When a free-standing (111) film of 5 cation layers cut from polar orthorhombic (Pca21) Hf0.5Zr0.5O2 (polar axis c, Hf and Zr in alternate planes, at -1.5% biaxial strain, bare) is calculated with r2SCAN+rVV10 (remark: not checked against measurements; includes the effect of the field from its faces' net charge; it may have no barrier to the lower form; only metastable), the energy relative to the most stable structure found for this film is 8 meV per cation.
We ran transition-state theory with Eckart tunneling on ωB97M-V//ωB97X-D3(BJ) on the protonolysis reaction WF6(g) + HBr(g) → WBrF5(g) + HF(g) (remark: this method missed its lab check on rates; part of the path wasn't followed, so the barrier may be higher) and found that its base-10 logarithm of the high-pressure-limit probability of reaction per collision at 100 °C is -19.2, its base-10 logarithm of the high-pressure-limit probability of reaction per collision at 200 °C is -15.9, its base-10 logarithm of the high-pressure-limit probability of reaction per collision at 300 °C is -13.6 and its base-10 logarithm of the high-pressure-limit probability of reaction per collision at 400 °C is -12.1.
When those unreacted O-H bonds that were held in place (4 per cell) around the step O-H* + SiMe2(NMe2)2 → O-SiMe2(NMe2)* + HNMe2 on α-cristobalite SiO2(101) with 4.9 single silanols per nm² (1.6 nm² cell) is calculated with finite-field PBEsol (remark: not checked against measurements; each bond is taken as a local mode), the total IR intensity of their stretching modes before the reaction step (electric field normal to the surface) is 24 km/mol.
We ran r2SCAN on grain boundary diffusion of Mg along the Σ3(112)[1-10] symmetric tilt boundary of fcc Al (remark: this method missed its lab check) and found that its total activation energy for diffusion along [1-10] is 0.94 eV and its total activation energy for diffusion along [11-1] is 1.27 eV.
We ran r2SCAN+rVV10 on a surface W atom (bonded to 10 W, and to F and C of the adsorbate; 0.1 Å above the adsorbate-free surface's top heavy atom) beside reacted CF2 (split into CF (on W) and F (on W)) on clean (110) surface of tungsten (at a coverage of 0.88/nm²) (remark: other products may be lower) and found that its shortest W–W bond is 2.68 Å, its d_max(W–W) is 3.23 Å, its tungsten–fluorine bond distance to the adsorbate is 2.34 Å and its tungsten–carbon bond distance to the adsorbate is 2.45 Å.
We ran r2SCAN molecular dynamics on the recoil ejection of S from the surface of initially bare Cu(110), then modified (added S: 8.4 per nm²) (kick along the outward normal to the S atom, which has 4 S-Cu bonds to the surface and is outermost, 0.72 nm² cell at 0 K, one trajectory after a recoil of 6.292 eV) and found that its potential energy change ΔV at 96.49 fs along the trajectory is 4.75 eV and its potential energy change ΔV at 133.91 fs along the trajectory is 5.26 eV.
When the breaking of the Si-N bond by HF2⁻(aq) in SiN_x modeled as the cluster Si(NH2)2(OH)-NHSiH3 (+1 explicit H2O, [etchant] = 1 M, associative route) is calculated with ωB97M-V/SMD//B3LYP-D4 (remark: this method missed its lab check; with so few waters the separated reactants lie too high, so the etchant seems too reactive), the ΔE_el(separated reactants → reactant complex) is -40.7 kJ/mol, the electronic energy of the first transition state (Si-F bond formation) relative to the separated reactants is -18.7 kJ/mol, the electronic energy of formation of the first intermediate (adduct) from the isolated reactants is -100.1 kJ/mol, the electronic energy of TS2 (H transfer) relative to the separated reactants is -4.1 kJ/mol, the electronic energy change on forming the second intermediate (an adduct) from the isolated reactants is -14.8 kJ/mol and the electronic energy of the third transition state (hydrogen transfer) with respect to the separated reactants is -10.1 kJ/mol.
We ran HSE06 on r2SCAN+rVV10 geometries on polar orthorhombic (Pca21) Hf0.5Zr0.5O2 with Sc on 3.12% of the cation sites and F on 1.56% of the anion sites (stress-free, one quasi-random Zr16Hf15ScO63F cell, uniform polarization reversal through the tetragonal structure) (remark: not checked against measurements) and found that its activation barrier for ferroelectric switching is 60.9 meV per formula unit.
When an O atom (bonded to 2 Ga and 2 Zn; 3.93 Å from the defect) at interstitial H (charge -1; as H on metal; nearest metals Zn at 1.6 Å, Zn at 1.8 Å, Ga at 3.1 Å, Ga at 3.2 Å and Zn at 3.3 Å) in amorphous Ga-Zn-O with Ga:Zn = 1:1 is calculated with HSE06 on r2SCAN geometries (remark: such values missed their lab check; a learned potential made the glass; usually not the lowest form at this charge), the ¹⁷O quadrupole coupling constant (C_Q) is 3.40 MHz.
When the recoil ejection of N from the surface of initially clean Mo(100) with 7.6 N atoms added per nm² (7.563 eV primary knock-on atom N, 0.03 Å deeper than the outermost atom, 4 N–Mo bonds to the slab, directed along the normal toward vacuum, 0.79 nm² cell, 0 K, one simulation) is calculated with r2SCAN molecular dynamics, the backward pull on the N atom 5.42 fs into the trajectory is 3.68 eV/Å, the backward pull on the N atom 11.67 fs into the trajectory is 4.61 eV/Å, the backward pull on the N atom 18.35 fs into the trajectory is 3.36 eV/Å, the backward pull on the N atom 29.52 fs into the trajectory is 1.44 eV/Å, the backward pull on the N atom 44.87 fs into the trajectory is 0.63 eV/Å and the backward pull on the N atom 64.52 fs into the trajectory is 0.26 eV/Å.
We ran ωB97M-V/SMD//B3LYP-D4 on the aqueous cleavage of the Si-As bond of SiH2(OH)-AsH2 (a cluster model of arsenic-doped silicon) by water (helped by H3PO4) (with 3 extra water molecules treated explicitly, 1 mol L⁻¹ etchant, direct pathway involving no adduct) (remark: this method missed its lab check) and found that its ΔE_el(separated reactants → reactant complex) is -34.2 kJ/mol, its electronic energy of transition state 1 (H transfer) vs. separated reactants is 33.4 kJ/mol, its electronic energy of the intermediate relative to separated reactants, bond intact is 16.6 kJ/mol, its electronic energy of the second transition state relative to the separated reactants (Si-O forms, Si-As breaks and H transfer) is 22.5 kJ/mol and its product complex (PC) electronic energy relative to infinitely separated reactants is -96.6 kJ/mol.
When N on O's site next to Ti on Zr's site in monoclinic ZrO2 (P21/c) (charge +3, on the O site with 3 Zr at 2.05 to 2.16 Å, atom: N with 2 O at 1.44 to 1.46 Å, 1 Ti at 1.99 Å and 2 Zr at 2.49 to 2.84 Å, part of the defect) is calculated with r2SCAN ΔSCF (remark: such values missed their lab check), the N 1s BE shift referenced to the nitrogen-on-oxygen defect with charge -1 is 6.40 eV, the initial-state contribution to the N 1s core-level shift relative to substitutional N on the O site in charge state -1 is 5.82 eV and the final-state relaxation contribution to the N 1s BE shift (reference: N on the O sublattice at charge -1) is 0.58 eV.
When interstitial O near the interface of amorphous HfO2 on amorphous InGaZnO4 (0.8 Å into the amorphous HfO2 from interface 2, bonded to 1 Hf + 1 In + 1 O at charge 0, bonded to 3 Hf + 1 In at charge -2) is calculated with TASK (remark: one site in one model; not converged with the cell's size; the same calculation in HSE06 missed its lab check), the effective Hubbard correlation energy U of the defect at charge -1 is -0.07 eV.
We ran r2SCAN on B_Si at the coincidence interface of tetragonal MoSi2(110) with wurtzite AlN(000-1) terminated by N (areal solute density 1/0.71 nm⁻², commensurate 4:9 surface cells, θ = 0.1°, ε(AlN) = -2.8%, -3.1%) (remark: this method missed its lab check; an idealized interface, with no sites tried inside the AlN; the fracture surfaces are metastable; the conductor would break within itself first; includes a transfer of charge that parted faces wouldn't have) and found that its Rice-Wang ΔW_sep per solute, solute retained on the cleaved AlN surface (< 0 embrittling) is -4.53 eV and its change in interfacial work of separation ΔW_sep per area, solute on the AlN side after fracture is -1.03 J/m2.
We ran r2SCAN on HSE06 geometries on Ti on Si's site next to interstitial N in 4H-SiC (P63mc) (4H polytype, charge +2, spin 1/2, on the quasi-cubic site of Si, about Cs symmetry, nucleus: C with 3 Si at 1.85 to 1.87 Å and 1 Ti at 1.96 Å, 2.71 Å from the atom with the most spin, mean of 2 alike) and found that its Voronoi spin population of the atom is 0.033 electrons.
We ran rev-vdW-DF2 on SiH2I2 adsorbed on Si-terminated CoSi2(111) precovered with 5.4 Co per nm² (1.12 nm² cell) (remark: this method missed its lab check on clean surfaces; an adsorbed state may be short-lived; it may split as it lands) and found that its surface binding energy of the adsorbate, E_b (negative if bound) is -2.85 eV.
When the etch step (*Si)SiBr3 + Br2(g) → *SiBr + SiBr4(g) (Br2 breaking the last Si-Si back bond; once the site has reacted with 2 HBr) on hydrogen-passivated Si(100)-2×1 surface with one hydrogen atom on each dimer atom (supercell cross-section 1.18 nm²) is calculated with r2SCAN+rVV10, the change in zero-point energy upon adsorption, before reaction is 0.01 eV.
We ran r2SCAN ΔSCF on HSE06 geometries on a Hf atom (bonded to 6 O at 1.98 to 2.35 Å; 3.7 Å into the amorphous HfO2 from the SiO2/HfO2 interface nearest the channel's lower face) in a stack of HfO2-on-SiO2 dielectric stack on the (001) surface of silicon (remark: atoms' shifts narrowly missed their lab check; one small model of the interface; a final state kept from drawing electrons into an empty level; the frozen core made Hf's shifts 21% too large in test molecules) and found that its hafnium 4f binding energy minus its average over the interior of the amorphous HfO2 layer is -0.23 eV.
When an In atom (neighbours O at 2.01, 2.12, 2.16 and 2.23 Å; H at 1.84 Å; nearest metal In at 3.29 Å; 1.84 Å from the defect) at an O vacancy holding two H (charge 0; as two H on metals; the missing O was bonded to 4 In; nearest metals In at 2.2 Å, In at 2.2 Å, In at 2.2 Å, In at 2.4 Å and In at 3.7 Å) in amorphous In-Ga oxide (In:Ga = 3:1) is calculated with r2SCAN (remark: such values missed their lab check, which had only other elements; a learned potential made the glass), the nuclear quadrupole interaction constant C_Q(¹¹⁵In) is -189 MHz and the quadrupolar asymmetry parameter η_Q is 0.65.
We ran B3LYP-D4/C-PCM with 12 explicit outer waters on the aqueous species Bi(C2H4NO2)(OH)(H2O)4⁺ (capped trigonal prismatic, singlet, ligand bound by 1 amine N and 1 carboxyl O; ligand, in any protonation state: glycinate) and found that its Bi–O(ligand carboxyl) bond distance (mean) is 2.334 Å, its average Bi–N(amine) bond length is 2.442 Å, its mean Bi–O(hydroxido) bond length is 2.206 Å, its average bismuth–water bond length is 2.677 Å, its number of hydrogen bonds donated to outer-sphere water molecules is 9 and its n_HB accepted from outer-shell waters is 8.
When Na on Ti's site in Ti2N (P42/mnm) is calculated with r2SCAN, the atomic magnetic moment of sodium is 0 μB, the V_rel is 4.3 Å^3 and the closest Na-N contact is 2.15 Å.
When the reaction Ru(CH2CHCH2)2(cod)* → Ru(CH2CHCH2)(cod)* + CH2CHCH2* on Ru(0001) precovered with 7.5 CO per nm² (1.59 nm² cell, cod: 1,5-cyclooctadiene) is calculated with RPBE//rev-vdW-DF2 (remark: the barrier may be too high, as the path starts above the reactants' lowest state; the saddle has no imaginary mode on a rigid slab; a lower path may have been missed; any barrier to entering the layer is left out; the saddle is mainly another motion than the bond's breaking; the top lies below the separated reactants or products), the apparent activation energy relative to the gas-phase reactant is 1.75 eV.
We ran PBEsol on r2SCAN+rVV10 geometries on a shorted metal-ferroelectric-metal structure of Pca2_1 Hf0.5Zr0.5O2(111) with Ru(0001) as top and bottom electrodes (6 cation monolayers, chemically ordered alloy, epitaxially strained hcp Ru, ideal abrupt monodomain, nonpolar reference cubic fluorite, Pt substituted for the electrode metal in the plane next to the film at the top interface, P pointing into the top interface) (remark: not checked against measurements) and found that its out-of-plane electric field in the film (negative when opposite to the polarization) is 1.8 MV/cm.
When the (Na(Zn) + N(O)) complex in wurtzite ZnO (P6_3mc, hexagonal) (charge +4, C1 symmetry, local vibrational mode: the 5th highest of 5 found about its light atoms, in a phonon gap) is calculated with r2SCAN (remark: further local modes may be missing), the mode kinetic energy fraction on the defect N is 0.25, the fractional contribution of a nearby oxygen atom to the kinetic energy of the mode (greater of 2 such contributions) is 0.19, the mode kinetic energy fraction on the smaller contributor of 2 nearby O atoms is 0.17, the squared amplitude of the normalised mass-weighted eigenvector on one O atom at a distance of 1.27 Å from the defect N is 0.10, the mode KE fraction on one Na (2.67 Å from defect N) is 0.06 and the angle of the mode eigenvector to the crystallographic c axis at the defect's nitrogen atom is 22 °.
When the reaction Si2Cl6* → 2 SiCl3* on Si-terminated Mo3Si(110) precovered with 3.0 CO per nm² (1.35 nm² cell) is calculated with RPBE//rev-vdW-DF2 (remark: any barrier to entering the layer is left out; DFT didn't follow the whole path), the apparent activation energy relative to the gas-phase reactant is 1.92 eV.
We ran HSE06 on the point defect Pt(C) in cubic diamond (C) (total spin moment of 0 μB in the 0 charge state and 1 μB in the -1 charge state, with a metastable structure in the -1 charge state) (remark: the spin is unsure; such values missed their lab check) and found that its FWHM at 0 K of the luminescence from electron capture by a centre of charge 0 is 0.17 eV and its luminescence band width at 0 K for capture of a hole by the defect with charge -1 is 0.19 eV.
When a surface Si atom (bonded to 4 Ni and Si, and to Ti of the adsorbate; 0.1 Å below the adsorbate-free surface's top heavy atom) beside reacted TiBr4 (split into Br3Ti (on Ni and Si) and Br (on Si)) on bare NiSi(010), in the setting Pnma, whose b is the shortest axis (coverage 0.89 per nm²) is calculated with PBEsol ΔSCF on r2SCAN+rVV10 geometries (remark: its lab check passed, but had no case like this; the thin slab distorts; the surface is metastable, as it has a lower form; other products may be lower), the Si 2p3/2 binding energy (referenced to the Fermi level, calibrated to one measured line) is 99.26 eV and the Si 2p3/2 chemical shift referenced to the substrate's own Si 2p3/2 line is -0.50 eV.
We ran r2SCAN-D4//ωB97X-D3(BJ) on the gas-phase formation of MoH(O)2Cl and GeH3Cl from MoO2Cl2 and GeH4 via ligand exchange (remark: not checked against measurements) and found that its Δ_rH(298 K) is 74.9 kJ/mol.
When an O atom (bonded to 2 In and 1 Ga; 2.78 Å from the defect) at an O vacancy with one H 2.3 Å away (charge -1; as H on metal; the missing O was bonded to 1 In, 1 Ga and 1 Zn; the metals nearest to the vacant site are Ga at 1.6 Å, In at 1.8 Å, Zn at 2.6 Å, Zn at 2.9 Å and Ga at 3.4 Å) in a-In–Ga–Zn–O with cation ratio In:Ga:Zn = 2:1:1 is calculated with r2SCAN (remark: not checked against measurements; a learned potential made the glass; metals trap two of the electrons, and in HSE06 such forms are almost never as stable as charge +1; without the cell's charged background, about 0.2 eV higher per unit of positive charge; with the core hole its sign may differ), the ΔE_B(O 1s, initial state) with respect to the pristine-film O average is -0.20 eV and the initial-state O 1s core-level binding energy shift relative to the same atom in the defect-free structure is -0.29 eV.
When In–P bond cleavage in In(OH)2(H2O)-PH2 (a cluster model of InP) by HF in aqueous solution (pathway with the entering group first bound to the metal, at 1 M etchant with 2 more explicit waters) is calculated with B3LYP-D4/C-PCM (remark: this method missed its lab check; the metal has fewer neighbors than in many solids, so may react far more easily than its film; the metal may hold too few waters; ωB97M-V's barriers on metals are below measured ones), the ΔG(lower → upper point) at T = 25 °C using the barrier-determining pair from ωB97M-V is 96.2 kJ/mol.
We ran r2SCAN with a full core hole on an O atom (neighbours Zn at 1.90 Å (which has 4 O), Zn at 1.98 Å (4 O), Zn at 2.00 Å (4 O), Ga at 2.11 Å (5 O)) in a-In–Ga–Zn–O with cation ratio In:Ga:Zn = 2:1:3 (defect-free, melt-quenched sample 3, broadened by 1 eV, energy scale aligned to the experimental peak of ZnO) (remark: such values missed their lab check; a learned potential made the glass) and found that its onset energy of the oxygen K-edge NEXAFS spectrum at the 0.25 Mb level is 532.00 eV, its absorption-weighted mean photon energy ⟨E⟩ at the O K edge from 528 to 548 eV is 538.78 eV, its location of the 1st of 3 maxima in the O K-edge absorption cross-section is 534.6 eV, its absorption peak position E_peak at the O K edge (peak 2 of 3) is 538.0 eV and its E_peak (O K-edge absorption, peak 3 of 3) is 544.0 eV.
When wz-GaN:Be,Zr with 8.33% Be and 8.33% Zr as percentages of all cation sites (zero stress, single Ga40Be4Zr4N48 SQS, homogeneous polarization switching via the nonpolar h-BN-like phase) is calculated with r2SCAN (remark: not checked against measurements), the activation barrier for ferroelectric switching is 368.4 meV per formula unit, the energy of the polarization-reversed state with respect to the starting state, for a fixed dopant arrangement is -5.8 meV per formula unit and the spontaneous polarization P_s (half the switched charge along c) is 129.1 μC/cm².